Formula	Space group	System	Theory	Result
trigonal ordered Rb0.5K0.5ZnBi	P-3m1	using the RbKZn2Sb2 cell parameters	PBEsol	density of states N(E) averaged over approximately E_F ± 0.2 eV 0.041 states/eV per atom
monoclinic Ta4NbW	C2/m	ε_biax = -1.6% in the (010) plane	PBEsol	frequency of the lowest Γ-point optical mode (negative values denote imaginary frequencies) 111.8 cm^-1
orthorhombic Sr2Ag2AsPO8	Amm2	-	PBEsol	effective mass of electrons 0.39 m_0
tetragonal Ag3CuCl4	I-42m	+3.6% biaxial strain parallel to (100), zero out-of-plane strain	TM	calculated VBM–CBM gap 0.35 eV